* Zn at the Σ5 (210)[001] symmetric tilt grain boundary in bcc Mo, 1.13 at/nm² of solute: RPBE (remark: the same calculation in r2SCAN missed its lab check) segregation energy at the most stable site, relative to the most stable site in bulk Mo (negative = bound) -0.52 eV